First-principles data

Task: estimate the transition-state theory on optB88-vdW//r2SCAN+rVV10 result for (diisopropylamino)silane adsorbed on a full inhibitor layer of butanethiol (bound by BuSH → C4H9* + S* + ½ H2; 2.7 per nm²), less one molecule per cell, on bare W(110) slab (A = 1.48 nm² per cell) (remark: not checked against measurements; with estimated vibrations).
Answer: Arrhenius activation energy of molecular desorption (250 °C) 2.72 eV, log10 of the rate constant of molecular desorption in s⁻¹ (150 °C) -13.7, log10 of the rate constant of molecular desorption in s⁻¹ (250 °C) -7.5 and log10 of the rate constant of molecular desorption in s⁻¹ (350 °C) -3.3